DFT results

monoclinic Cu₅Si (copper silicide) (space group #12)
functional: vdW-DF2
formation energy: 0.1 eV per atom

tetragonal MnCoGe (manganese cobalt germanide) (space group #107)
functional: AM05
remark: doubtful: it includes the strain energy of another functional's geometry
formation energy: 0.0 eV per atom

rutile RuO₂
functional: WC
remark: doubtful: it includes the strain energy of another functional's geometry
formation energy: -1.1 eV per atom
experiment: formation enthalpy = -305 kJ/mol (tetragonal, 298 K)

LiTiPtGa (space group P-43m)
functional: PBEsol
formation energy: -0.6 eV per atom

triclinic In₃TeSeS₂ (space group #2), P1̄ configuration, 60% heteroatomic pairs
functional: PBEsol
formation energy: -0.4 eV per atom

V2RhNi (space group P4/mmm)
functional: RPA@r²SCAN
formation energy: -0.2 eV per atom

monoclinic Ca₂CuF₈ (calcium copper fluoride) (space group #12)
functional: PBEsol
formation energy: -2.6 eV per atom

hexagonal Ta₂IrAl₃ intermetallic (space group #194)
functional: HSE06
remark: doubtful: it includes the strain energy of another functional's geometry
formation energy: -0.7 eV per atom

tetragonal AgHg₂GaTe₄ (silver mercury gallium telluride) (space group #82)
functional: PBEsol+D3(BJ)
remark: doubtful: it includes the strain energy of another functional's geometry
formation energy: -0.1 eV per atom

cubic ScZrP₂ (scandium zirconium phosphide) (space group #227)
functional: MS-B86bl
remark: doubtful: it includes the strain energy of another functional's geometry
formation energy: -1.5 eV per atom

monoclinic ordered SnTaSe₃.₅Te₀.₅ (space group #6)
functional: LDA
remark: doubtful: it includes the strain energy of another functional's geometry
formation energy: -0.4 eV per atom

Ta5VRhNi (space group Pmm2)
functional: PBEsol
formation energy: -0.2 eV per atom